First-principles data

| Crystal | Case | Functional | Remark | Result |
|---|---|---|---|---|
| Si dangling bond (backed by two Si and one O) near the interface of SiO2 on Si(001) (model 3) | 0.7 Å into the Si from interface 2, total charge +1, reaction: Si-H + H on an anion → bare Si + H2 | r2SCAN + harmonic transition-state theory | one path at one site in one model; the H2 is bound to the site; only H's modes are counted; no tunnelling; the same calculation in HSE06 missed its lab check | forward kinetic isotope effect, k_H/k_D, at 125 °C 2.4; forward kinetic isotope effect, k_H/k_D, at 400 °C 1.8 |
| Si dangling bond backed by two C and one N near the nitrided SiO2/4H-SiC(11-20) interface | 0.6 Å into the 4H-SiC from interface 1, total charge +1, reaction: Si-H + H on an anion → bare Si + H2 | r2SCAN + harmonic transition-state theory | one path at one site in one model; only H's modes are counted; no tunnelling; the same calculation in HSE06 missed its lab check | forward kinetic isotope effect, k_H/k_D, at 125 °C 4.5; forward kinetic isotope effect, k_H/k_D, at 400 °C 2.5; k_r,H/k_r,D at 125 °C 1.8; k_r,H/k_r,D at 400 °C 1.9 |
| an O vacancy near the interface of orthorhombic Hf0.5Zr0.5O2(100) on amorphous SiO2 | 1.8 Å into the amorphous SiO2 from interface 1, total charge +1, reaction: Si-H-Si → Si-Si + H on a nearby anion | r2SCAN + harmonic transition-state theory | one path at one site in one model; only H's modes are counted; no tunnelling; not checked against measurements | forward kinetic isotope effect, k_H/k_D, at 125 °C 2.1; forward kinetic isotope effect, k_H/k_D, at 400 °C 1.7; k_r,H/k_r,D at 125 °C 4.1; k_r,H/k_r,D at 400 °C 2.5 |
| oxygen vacancy near the a-HfO₂/a-InGaZnO₄ interface | 5.6 Å into the amorphous HfO2 from interface 2, total charge +2, reaction: H in the O vacancy + H on a nearby anion → the vacancy + H2 | r2SCAN + harmonic transition-state theory | one path at one site in one model; the H2 is bound to the site; an end point may not be fully relaxed; may include a change elsewhere in the stack; the reactants have a lower arrangement; only H's modes are counted, with one too many at the saddle; no tunnelling; not checked against measurements | forward kinetic isotope effect, k_H/k_D, at 125 °C 0.9; forward kinetic isotope effect, k_H/k_D, at 400 °C 1.0 |
| N dangling bond (backed by three Ga) near the interface of Si₃N₄ on the polar faces of GaN | 0.8 Å into the GaN from interface 2, the N face, (000-1), of GaN against Si3N4, total charge 0, reaction: N• + H2 → N-H + H | r2SCAN + harmonic transition-state theory | one path at one site in one model; the released atom ends up bonded, not free; the reactants have a lower arrangement; only H's modes are counted; no tunnelling; not checked against measurements | forward kinetic isotope effect, k_H/k_D, at 125 °C 2.6; forward kinetic isotope effect, k_H/k_D, at 400 °C 2.0 |
| near-interface regular oxygen atom, a-Al₂O₃ on a-InGaZnO₄ | 1.4 Å into the amorphous Al2O3 from interface 2, total charge +1, reaction: among the atoms of O-H, a step that breaks In-O, In-O, In-O, Zn-O, O-Al, O-H, Al-O and Al-O and forms In-O, In-O, In-O, O-Al, O-Al and O-H | r2SCAN + harmonic transition-state theory | one path at one site in one model; a more direct path may be much lower; may include a change elsewhere in the stack; an end point may not be fully relaxed; only H's modes are counted; no tunnelling; not checked against measurements | forward kinetic isotope effect, k_H/k_D, at 125 °C 3.8; forward kinetic isotope effect, k_H/k_D, at 400 °C 2.4 |
| oxygen vacancy near the a-Al₂O₃/a-SiO₂ interface | 0.9 Å into the amorphous SiO2 from interface 1, total charge 0, reaction: Si-Si + H2 → Si-H + H-Si | r2SCAN + harmonic transition-state theory | one path at one site in one model; only H's modes are counted; no tunnelling; not checked against measurements | forward kinetic isotope effect, k_H/k_D, at 125 °C 1.5; forward kinetic isotope effect, k_H/k_D, at 400 °C 1.8; k_r,H/k_r,D at 125 °C 2.6; k_r,H/k_r,D at 400 °C 1.9 |
| Si₀.₇₅Ge₀.₂₅(001)/SiO₂ interface with Si₀.₇₅Ge₀.₂₅ pseudomorphically strained to Si | Si dangling bond (backed by two Si and one Ge, a centre of the Pb family) near the interface, 0.9 Å into the Si0.75Ge0.25 from interface 1, total charge -1, reaction: Si-H + H in a bond of the channel → bare Si + H2 | r2SCAN + harmonic transition-state theory | one path at one site in one model; the bonds that change differ from those named; only H's modes are counted; no tunnelling; the same calculation in HSE06 missed its lab check | forward kinetic isotope effect, k_H/k_D, at 125 °C 2.9; forward kinetic isotope effect, k_H/k_D, at 400 °C 2.0 |
| near-interface regular oxygen atom, a-HfO₂ on a-InGa₃Zn₂O₈ | 3.4 Å into the amorphous HfO2 from interface 1, total charge +1, reaction: O-H → H on another O, sought towards the channel's middle | r2SCAN + harmonic transition-state theory | one path at one site in one model; an end point may not be fully relaxed; may include a change elsewhere in the stack; only H's modes are counted; no tunnelling; not checked against measurements | forward kinetic isotope effect, k_H/k_D, at 125 °C 1.4; forward kinetic isotope effect, k_H/k_D, at 400 °C 1.4 |
| Ga DB (As_2O back-bonded) near Al₂O₃/In₀.₅Ga₀.₅As(001) with cation termination | 0.5 Å into the In0.5Ga0.5As from interface 2, the lower cation-terminated (001) face of In0.5Ga0.5As against Al2O3, total charge 0, reaction: Ga-H → bare Ga + H in a nearby bond | r2SCAN + harmonic transition-state theory | one path at one site in one model; the bonds that change differ from those named; only H's modes are counted, with one too many at the saddle; no tunnelling; not checked against measurements | forward kinetic isotope effect, k_H/k_D, at 125 °C 1.6; forward kinetic isotope effect, k_H/k_D, at 400 °C 1.2 |
| near-interface trivalent germanium (two Ge back bonds, one O back bond), GeO₂ on Ge(001) | 0.9 Å into the Ge from interface 1, total charge 0, reaction: Ge-H → bare Ge + H in a nearby bond | r2SCAN + harmonic transition-state theory | one path at one site in one model; more than one step, with one saddle converged; only H's modes are counted; no tunnelling; not checked against measurements | forward kinetic isotope effect, k_H/k_D, at 125 °C 2.0; forward kinetic isotope effect, k_H/k_D, at 400 °C 1.6; k_r,H/k_r,D at 125 °C 1.5; k_r,H/k_r,D at 400 °C 1.5 |
| regular Ga-O bond near the a-Al₂O₃/a-In₃GaZn₂O₈ interface | 0.4 Å into the amorphous Al2O3 from interface 1, total charge 0, reaction: Ga-O + H2 → Ga-H + H-O | r2SCAN + harmonic transition-state theory | one path at one site in one model; only H's modes are counted; no tunnelling; not checked against measurements | forward kinetic isotope effect, k_H/k_D, at 125 °C 2.3; forward kinetic isotope effect, k_H/k_D, at 400 °C 2.1; k_r,H/k_r,D at 125 °C 3.1; k_r,H/k_r,D at 400 °C 2.1 |
| an O vacancy near the interface of SiO2 on the polar faces of GaN | 0.7 Å into the amorphous SiO2 from interface 1, the Ga face, (0001), of GaN against SiO2, total charge 0, reaction: the O vacancy + H2 → 2 H on its cations | r2SCAN + harmonic transition-state theory | one path at one site in one model; only H's modes are counted; no tunnelling; not checked against measurements | forward kinetic isotope effect, k_H/k_D, at 125 °C 2.1; forward kinetic isotope effect, k_H/k_D, at 400 °C 1.9; k_r,H/k_r,D at 125 °C 1.6; k_r,H/k_r,D at 400 °C 1.5 |
| an O vacancy near the interface of amorphous HfO2 on amorphous In3GaZn2O8 | 6.3 Å into the amorphous In3GaZn2O8 from interface 2, total charge +1, reaction: H in the O vacancy → the vacancy + H on a nearby anion | r2SCAN + harmonic transition-state theory | one path at one site in one model; only H's modes are counted; no tunnelling; not checked against measurements | forward kinetic isotope effect, k_H/k_D, at 125 °C 1.7; forward kinetic isotope effect, k_H/k_D, at 400 °C 1.5 |
| O vacancy near the interface of amorphous Al₂O₃ on bixbyite In₂O₃(001) | 1.1 Å into the amorphous Al2O3 from interface 2, total charge +1, reaction: H in the O vacancy → the vacancy + H on a nearby anion | r2SCAN + harmonic transition-state theory | one path at one site in one model; an end point may not be fully relaxed; more than one step, with one saddle converged; only H's modes are counted, with one too many at the saddle; no tunnelling; not checked against measurements | forward kinetic isotope effect, k_H/k_D, at 125 °C 0.4; forward kinetic isotope effect, k_H/k_D, at 400 °C 0.7 |
| oxygen vacancy near the a-HfO₂/a-Al₂O₃ interface | 5.0 Å into the amorphous Al2O3 from interface 1, total charge 0, reaction: the O vacancy + H2 → 2 H on its cations | r2SCAN + harmonic transition-state theory | one path at one site in one model; may include a change elsewhere in the stack; only H's modes are counted, with one too many at the saddle; no tunnelling; not checked against measurements | forward kinetic isotope effect, k_H/k_D, at 125 °C 1.5; forward kinetic isotope effect, k_H/k_D, at 400 °C 1.3; k_r,H/k_r,D at 125 °C 2.1; k_r,H/k_r,D at 400 °C 1.3 |
| Si_2O≡Si dangling bond near the interface in Si(001)/SiO₂/HfO₂ | 0.6 Å into the Si from interface 1, the upper (001) face of Si against SiO2, total charge 0, reaction: Si-Cl + H2O → Si-OH + HCl | r2SCAN + harmonic transition-state theory | one path at one site in one model; the bonds that change differ from those named; only H's modes are counted, with one too many at the saddle; no tunnelling; not checked against measurements | forward kinetic isotope effect, k_H/k_D, at 125 °C 2.6; forward kinetic isotope effect, k_H/k_D, at 400 °C 1.7; k_r,H/k_r,D at 125 °C 1.1; k_r,H/k_r,D at 400 °C 1.1 |
| regular Zn-O bond near the a-HfO₂/a-InGaZn₄O₇ interface | 0.2 Å into the amorphous HfO2 from interface 1, total charge 0, reaction: among the atoms of Zn-O + HF, a step that breaks Zn-O, Zn-O, Hf-O, Hf-F, Hf-O, Hf-O, Hf-F, Hf-O and O-H and forms Ga-O, Hf-O, Hf-O, Hf-O, Hf-F, Hf-F and O-H | r2SCAN + harmonic transition-state theory | one path at one site in one model; a more direct path may be much lower; only H's modes are counted, with one too many at the saddle; no tunnelling; not checked against measurements | forward kinetic isotope effect, k_H/k_D, at 125 °C 1.0; forward kinetic isotope effect, k_H/k_D, at 400 °C 1.0; k_r,H/k_r,D at 125 °C 1.0; k_r,H/k_r,D at 400 °C 1.0 |
| an N vacancy near the interface of h-BN on monolayer MoS2 | 1.8 Å into the h-BN from interface 1, total charge +1, reaction: the N vacancy + H2 → 2 H on its cations | r2SCAN+rVV10 + harmonic transition-state theory | one path at one site in one model; may include a change elsewhere in the stack; only H's modes are counted; no tunnelling; not checked against measurements | forward kinetic isotope effect, k_H/k_D, at 125 °C 1.4; forward kinetic isotope effect, k_H/k_D, at 400 °C 1.6; k_r,H/k_r,D at 125 °C 1.7; k_r,H/k_r,D at 400 °C 1.5 |
| a Si dangling bond (backed by three N) near the interface of Si3N4 on the polar faces of Al0.25Ga0.75N | 5.1 Å into the amorphous Si3N4 from interface 2, the N face, (000-1), of Al0.25Ga0.75N against Si3N4, total charge 0, reaction: Si• + H2 → Si-H + H | r2SCAN + harmonic transition-state theory | one path at one site in one model; only H's modes are counted; no tunnelling; not checked against measurements | forward kinetic isotope effect, k_H/k_D, at 125 °C 4.5; forward kinetic isotope effect, k_H/k_D, at 400 °C 2.8; k_r,H/k_r,D at 125 °C 1.9; k_r,H/k_r,D at 400 °C 1.6 |
| a regular O atom near the interface of amorphous Al2O3 on amorphous InGaZn4O7 | 6.4 Å into the amorphous InGaZn4O7 from interface 1, total charge +1, reaction: O-H → H on another O, sought towards the channel's middle | r2SCAN + harmonic transition-state theory | one path at one site in one model; only H's modes are counted; no tunnelling; not checked against measurements | forward kinetic isotope effect, k_H/k_D, at 125 °C 3.3; forward kinetic isotope effect, k_H/k_D, at 400 °C 2.2 |
| near-interface regular oxygen atom, a-SiO₂ on a-InGaZnO₄ | 0.3 Å into the amorphous SiO2 from interface 1, total charge +1, reaction: O-H → H on another O, sought towards the channel's middle | r2SCAN + harmonic transition-state theory | one path at one site in one model; only H's modes are counted, with one too many at the saddle; no tunnelling; not checked against measurements | forward kinetic isotope effect, k_H/k_D, at 125 °C 1.1; forward kinetic isotope effect, k_H/k_D, at 400 °C 1.1; k_r,H/k_r,D at 125 °C 1.2; k_r,H/k_r,D at 400 °C 1.1 |
| an O vacancy near the interface of amorphous HfO2 on amorphous In2O3 | 0.6 Å into the amorphous In2O3 from interface 1, total charge +1, reaction: H in the O vacancy → the vacancy + H on a nearby anion | r2SCAN + harmonic transition-state theory | one path at one site in one model; only H's modes are counted; no tunnelling; not checked against measurements | forward kinetic isotope effect, k_H/k_D, at 125 °C 2.0; forward kinetic isotope effect, k_H/k_D, at 400 °C 1.6 |
| As_2O≡Ga• centre near the interface of Al₂O₃ on Ga-terminated GaAs(001) | 0.8 Å into the GaAs from interface 1, the upper cation-terminated (001) face of GaAs against Al2O3, total charge 0, reaction: Ga• + H2O → Ga-OH + H | r2SCAN + harmonic transition-state theory | one path at one site in one model; the released atom ends up bonded, not free; an end point may not be fully relaxed; the path dips below its start; only H's modes are counted, with one too many at the saddle; no tunnelling; not checked against measurements | forward kinetic isotope effect, k_H/k_D, at 125 °C 1.9; forward kinetic isotope effect, k_H/k_D, at 400 °C 1.4 |